According to r²SCAN with HSE06 band edges, a bismuth vacancy (VBi) in SrBiO2Br [Cmcm, No. 63] has a FWHM at 300 K of the luminescence from electron capture by a centre of charge -2 of 0.55 eV.